| crystal | symmetry | system | method | remark | classical electron capture barrier at charge +3 from the configuration coordinate diagram [eV] |
|---|---|---|---|---|---|
| monoclinic HfO2 | No. 14 | Au(i) defect, spin magnetic moments of 0 and 1 μB in charge states +3 and +2, respectively | HISS | one charge is never the lowest (negative U); from an extrapolated curve; such barriers missed their lab check, and real ones can be far lower | 0.87 |